1. amorphous Ti44La22Si20Hf14 oxide: r2SCAN+rVV10 (remark: a learned potential made the glass) harmonic specific heat at 100 K 0.188 kJ/(kg K), harmonic specific heat at 150 K 0.284 kJ/(kg K), harmonic specific heat at 200 K 0.360 kJ/(kg K), harmonic specific heat at 250 K 0.417 kJ/(kg K), harmonic specific heat at 300 K 0.461 kJ/(kg K), harmonic specific heat at 400 K 0.521 kJ/(kg K)